gaseous PCl2(NEt2)
functional: PBE0-D3(BJ)
dipole moment μ: 3.61 D
HOMO energy, E_HOMO: -7.32 eV
computed ε_LUMO − ε_HOMO: 6.56 eV
vibrational zero-point energy: 377.2 kJ/mol
standard molar entropy S°_m(298 K): 436 J/(mol K)
strongest infrared absorption peak, harmonic wavenumber: 1054 cm^-1

single gas-phase pair of neutral Si and As atoms, for the lowest state found, signed by the polarity of the arsenic end
functional: scalar-relativistic r²SCAN
μ(R = 1.1 Å): 0.00 D
μ(R = 1.2 Å): -0.20 D
μ(R = 1.3 Å): -0.39 D
μ(R = 1.4 Å): -0.55 D
μ(R = 1.5 Å): -0.69 D
μ(R = 1.6 Å): -0.79 D

gaseous Pt(acac)2, acac: acetylacetonate
functional: ωB97X-D3(BJ)
molecular dipole moment: 0.00 D

gaseous SiMe2(OMe)2
functional: PBE0-D3(BJ)
dipole moment μ: 0.25 D
HOMO energy, E_HOMO: -7.86 eV
computed ε_LUMO − ε_HOMO: 7.67 eV
vibrational zero-point energy: 418.0 kJ/mol
standard molar entropy S°_m(298 K): 431 J/(mol K)
strongest infrared absorption peak, harmonic wavenumber: 1143 cm^-1

an isolated pair of neutral Ar and Bi atoms, lowest electronic state found, positive if the Bi end is positive
functional: scalar-relativistic r²SCAN
μ(R = 0.3 Å): 3.63 D
μ(R = 0.35 Å): 3.71 D
μ(R = 0.4 Å): 2.23 D
μ(R = 0.45 Å): -0.84 D
μ(R = 0.5 Å): -2.28 D
μ(R = 0.6 Å): -3.50 D

gaseous Nb(OMe), name: methoxoniobium
functional: ωB97M-V without VV10//ωB97X-D3(BJ)
molecular dipole moment: 0.92 D

gaseous [Mo(NH2)5]2
functional: PBE0-D3(BJ)
remark: a ground state's spin is unsure
dipole moment μ: 0.80 D
HOMO energy, E_HOMO: -5.87 eV
computed ε_LUMO − ε_HOMO: 4.11 eV
vibrational zero-point energy: 679.7 kJ/mol
standard molar entropy S°_m(298 K): 622 J/(mol K)
strongest infrared absorption peak, harmonic wavenumber: 686 cm^-1

single gas-phase pair of neutral Zr and Sn atoms, for the lowest state found, signed by the polarity of the tin end
functional: scalar-relativistic r²SCAN
μ(R = 2.2 Å): -3.49 D
μ(R = 2.4 Å): -3.40 D